Sn4CdTe5 (space group I4/mmm)
functional: PBEsol
lowest optical phonon frequency at Γ (imaginary shown as negative): 13.14 cm^-1

Sn2ZrS2Se4 (space group C2/m), freestanding sheet, 1-layer slab
functional: LDA
CBM depth below vacuum: 5.86 eV

WTaS2Se2, neutral Se vacancy (V_{Se}) (next to 1 Ta and 2 W) in a sheet, 36-atom host supercell
functional: HSE06
remark: doubtful
vacuum work function: 5.74 eV

MgCu2SiTe4 (space group I-42m), Ga substituting for Si, 1 in 4
functional: r²SCAN+rVV10+SOC
remark: doubtful: it includes the strain energy of another functional's geometry
substitution energy: -0.71 eV

tetragonal perovskite SrCsCl3, (100) facet, 7.8 Å thick film
functional: HSE12s
ionization potential: 7.80 eV

Sn3O4 (space group Pbam), (100) facet, 14.6 Å thick film
functional: PBEsol
γ_surf: 0.27 J/m2

Zn2SnSe4 (space group I-4), V substituting for Sn, 1 in 5
functional: B3LYP
calculated largest eigenvalue gap in the neighborhood of the Fermi level: 1.926 eV
calculated energy gap between occupied and unoccupied states: 1.926 eV
total spin moment ms of the cell: 1 μB
largest local magnetic moment (spin contribution): 1.098 μB

In7Ir3 (space group Im-3m), substitutional Ru on the Ir site (Ru_{Ir}), 1/12 substitution
functional: LDA
calculated energy gap between occupied and unoccupied states: 0.000 eV

Ru4MnGe3 (space group I4/mmm), substitutional Al on the Ge site (Al_{Ge}) (14-fold site), 1/12 substitution
functional: PBEsol
a-axis length: 4.216 Å
length of lattice vector c: 11.90 Å
mean dopant–neighbour distance over the 14 closest atoms: 2.752 Å
atomic volume change ΔΩ/Ω0: -0.422 %

ordered Sn0.25Ge0.75 (space group Imm2), (110) facet, hydrogen-terminated film, 11.9 Å thick
functional: PBEsol
E_surf with the bulk solid and H2 molecules as reference states: 0.429 J/m2

TcBr3 (space group Pmmn), neutral Br vacancy (V_{Br}) (site 1 of 4), supercell of 32 atoms, under bromine-rich conditions
functional: optB88-vdW
formation energy E_f: 2.69 eV

WBa2O3F4 (space group Cc), substitutional Br on the O site (Br_{O}) (site 3 of 3), 1/12 substitution
functional: r2SCAN
total spin moment ms of the cell: 1 μB
largest local magnetic moment (spin contribution): 0.327 μB

TiMoAlC (space group P63mc), (11-20) surface, 6.0 Å film
functional: HSE06
calculated VBM–CBM gap: 0.00 eV

CaRh2GaGe (space group I4mm), (100) surface, 8.3 Å film
functional: SG4
vacuum work function: 4.03 eV

SnPd2Ca (space group P6_3/mmc)
functional: r2SCAN
calculated VBM–CBM gap: 0.00 eV

CuPt5 (space group Cmmm)
functional: PBEsol
V/N: 14.5 A^3/atom

δ-MoN (space group P6_3mc), substitutional Al on the Mo site (Al_{Mo}) (site 1 of 2), 1/16 substitution
functional: vdW-DF3-opt2
average DOS within approximately ±0.4 eV of the Fermi level: 0.431 states/eV per atom

Rh2SrO6 (space group P-31m), (11-20) facet, 5.2 Å thick film
functional: r2SCAN
average nearest-neighbour interatomic distance: 1.886 Å
separation of the film's two opposite outermost atomic planes: 4.188 Å
shortest interatomic distance: 1.770 Å

Sr2CeIrO6 (space group P21/c), neutral Sr-on-Ir antisite, 40-atom cell
functional: HSE06
remark: doubtful: differences from other cells or methods may come from unequal k-meshes, smearings or other settings
largest local magnetic moment (spin contribution): 0.878 μB

Al4Sc5La (space group P4/mmm), substitutional Ba on the La site (Ba_{La}), 1/4 substitution
functional: r2SCAN
substitution energy: 1.04 eV

HfNi2Si (space group Pmma), (001) facet, 18.1 Å thick film
functional: r2SCAN
γ_surf: 2.66 J/m2

GaInNSb (space group Pmn2_1), (100) facet, 9.6 Å thick film
functional: HSE06
CBM depth below vacuum: 4.13 eV

RuB, (10-10) film, about 12 Å thick
functional: PBEsol
vacuum work function: 5.22 eV

ordered Mg0.375Cd0.625Se (space group Pm)
functional: B1WC
calculated largest eigenvalue gap in the neighborhood of the Fermi level: 2.176 eV
calculated energy gap between occupied and unoccupied states: 2.176 eV

Zn2Pd2Zr (space group P4/mbm)
functional: MACE-MPA-0 (machine-learned potential)
incompressibility: 130 GPa

AlAgY (space group P-6m2)
functional: PBEsol
average DOS within approximately ±0.2 eV of the Fermi level: 0.574 states/eV per atom
GH: 46.21 GPa
polycrystalline Young's modulus (Hill): 116.6 GPa
elastic tensor component C11: 165.1 GPa
elastic tensor component C12: 59.88 GPa
elastic tensor component C13: 49.37 GPa

HgZn2Te3 (space group Imm2)
functional: HSE06
V/N: 30.9 A^3/atom

ordered In0.4Ga0.2Al0.4N (space group I-4m2), neutral Al on the Ga site (Al_{Ga}), relative to the pure elements, supercell of 50 atoms
functional: BEEF-vdW
remark: doubtful: it includes the strain energy of another functional's geometry
formation energy E_f: -1.89 eV

PbInTlCaBr6 (space group R3)
functional: TPSS
formation enthalpy: -1.27 eV per atom

Pd3V4Ti2 (space group Fmm2)
functional: PBEsol
V/N: 14.3 A^3/atom

PtEuGe (space group P2_13), (001) facet, 6.5 Å thick film
functional: PBEsol
remark: doubtful: the cells may differ in a second way, such as a distortion that only some of them made, so their differences needn't come from the stated change
average nearest-neighbour interatomic distance: 2.551 Å
separation of the film's two opposite outermost atomic planes: 5.996 Å

LaKGeSe4 (space group P2_1), neutral Ge on the Se site (Ge_{Se}) (site 1 of 4), relative to the pure elements, supercell of 28 atoms
functional: PBEsol
formation energy E_f: 3.02 eV